Compound  Space group  System  Method  Remark  Formation energy E_f [eV]
phase III sodium sulphate  -  neutral oxygen-site vacancy (3-fold site), 28-atom host supercell, chemical potentials taken from the elemental phases  r²SCAN  doubtful: it includes the strain energy of another functional's geometry  3.2
GaAl2BAs4  Cm  neutral Al vacancy (site 1 of 2), 32-atom cell, from the pure elements  LDA  doubtful: it includes the strain energy of another functional's geometry  2.8
intermetallic LiPtAl2  No. 225  neutral aluminum-site vacancy, 32-atom host supercell, chemical potentials taken from the elemental phases  LDA  doubtful: it includes the strain energy of another functional's geometry  1.8
MgCNi3  No. 221  neutral carbon-site vacancy, 35-atom host supercell, chemical potentials taken from the elemental phases  PET-OMat-S (machine-learned potential)  -  -0.2
Zn3SeTe2  No. 36  neutral tellurium on the selenium site, 24-atom host supercell, chemical potentials taken from the elemental phases  SevenNet-l3i5 (machine-learned potential)  -  0.5
magnesium oxide (MgO)  No. 166  neutral interstitial oxygen, -2.4% biaxial (111) strain, 32-atom supercell, Mg-rich conditions  LDA  doubtful: it includes the strain energy of another functional's geometry  8.0
In3GaSe3S  P3m1  neutral S-on-Se antisite (site 3 of 3), 32-atom cell, from the pure elements  PET-OMat-S+D3(BJ) (machine-learned potential)  -  -0.3
HfTaSi2  R-3m  neutral Si interstitial, 28-atom cell, from the pure elements  r2SCAN+rVV10  doubtful: it includes the strain energy of another functional's geometry  1.9
Sr2MgWO6  I4/m  neutral Mg vacancy, 40-atom cell, from the pure elements  r2SCAN+D3(BJ)-ATM  -  10.2
gallium aluminum antimonide (Ga4AlSb5)  No. 8  neutral antimony-site vacancy (site 3 of 5), 30-atom host supercell, chemical potentials taken from the elemental phases  GGA-PBE  doubtful  2.5
tetragonal BTO  No. 99  neutral titanium-site vacancy, 40-atom host supercell, chemical potentials taken from the elemental phases  SevenNet-0 (machine-learned potential)  -  13.3
Hf2AuAl3  R-3m  neutral Al-on-Hf antisite, 24-atom cell, from the pure elements  GGA-PBE  doubtful: it includes the strain energy of another functional's geometry  1.4
TaMoS2Se2  P3m1  neutral Se-on-S antisite (next to 3 Ta), 24-atom cell, from the pure elements  PBE+D3(BJ)  -  0.6
Ga3PAsSb  P3m1  neutral As vacancy, 24-atom cell, from the pure elements  PET-OMat-S (machine-learned potential)  -  2.7
PbSiC2  No. 156  neutral lead-site vacancy (site 2 of 3), 36-atom host supercell, chemical potentials taken from the elemental phases  SevenNet-l3i5 (machine-learned potential)  -  2.9
SnCSi6  No. 160  neutral silicon-site vacancy (next to 3 Si and 1 Sn), 32-atom host supercell, chemical potentials taken from the elemental phases  GGA-PBE  -  1.2